Calculated properties

[LDA] Tl3InTe2 (space group Cm) (remark: doubtful: it includes the strain energy of another functional's geometry): mixing energy relative to In2Te and Tl2Te in the P63/mmc structure = 2.039 meV/atom